Computed values

[r²SCAN] Ru0.75Ti0.25O2 (No. 136), random substitutional alloy: mixing enthalpy = 26.6 meV per atom, interaction parameter Ω = 0.426 eV per shared site, density = 6.29 g/cm3, deviation from Vegard's law, (V − V_Vegard)/V_Vegard = 0.6 %